Calculated properties

Calculations on the V_{S}[0] defect in ordered InSe0.75S0.25 (space group Pm, no. 6) (calculated in a cell of 32 atoms) with GW (G0W0@r2SCAN) yield a theoretical width of the largest electronic gap close to EF of 1.249 eV and a theoretical HOMO-LUMO energy gap ΔEHL of 1.249 eV. Calculations on RbTl3La2In2O8 (space group C2/m, no. 12) with GGA-PBEsol yield an E_form of -1.80 eV/atom. Calculations on CuHg2GaS4 (space group I-4, no. 82) with r2SCAN+D3(BJ) yield a theoretical width of the largest electronic gap close to EF of 0.231 eV and a theoretical HOMO-LUMO energy gap ΔEHL of 0.231 eV. With PET-OMat-S (machine-learned potential), we obtain for Au6InSn3 (space group Cmc21, no. 36) a bulk elastic modulus of 70 GPa. Calculations on SnGe4Si (space group Cm) with PBEsol+D3 (remark: doubtful: it includes the strain energy of another functional's geometry) yield an E_form of 0.04 eV/atom. With HSE, we obtain for the B_{i}[0] defect in LaCr6S8 (space group R-3, no. 148) (30-atom host supercell, chemical potentials taken from the elemental phases) (remark: doubtful: it includes the strain energy of another functional's geometry) a ΔEf of 3.12 eV. With PET-OMat-S (machine-learned potential), we obtain for SrAu2Ge2 (space group P4/nmm) a Voigt–Reuss–Hill shear modulus of 18.70 GPa, a polycrystalline Young's modulus (Hill) of 51.36 GPa, a stiffness matrix element C11 of 94.82 GPa, a stiffness matrix element C12 of 39.36 GPa, a stiffness matrix element C13 of 61.21 GPa and a stiffness matrix element C33 of 107.2 GPa. Calculations on the (1 0 1) facet of TaW6 (space group I4/mmm, no. 139) (9.4-Å-thick slab) with HSE yield a work function of 4.01 eV. With PBEsol+DMFT, we obtain for Hg substituting for Zn in Fe3ZnAl4 (space group P4/mmm) (1 in 4) a largest long-lived d-shell local moment in the paramagnetic state of 1.306 Bohr magnetons and a largest instantaneous d-electron local moment of 2.011 Bohr magnetons. Calculations on the (010) surface of Ni2GeSi (space group Pmc21) (5.6 Å film) with LDA yield a work function of 4.42 eV. Calculations on ScInS2 (space group P63/mmc, no. 194) with r²SCAN yield an E_form of -1.54 eV/atom. With BEEF-vdW, we obtain for the (10-10) facet of Ca6PdBi2 (space group P-62m, no. 189) (7.2-Å-thick slab) a work function of 3.13 eV.